Simulation summary

* ZnAgCu2 (space group P4/mmm, no. 123): RPA@r2SCAN formation enthalpy -0.02 eV atom⁻¹
* AuInSTe (space group I212121): PBEsol+D3(BJ) (remark: doubtful: it relaxed to a cell whose proportions differ from the given one's by over 8%) formation enthalpy -0.13 eV atom⁻¹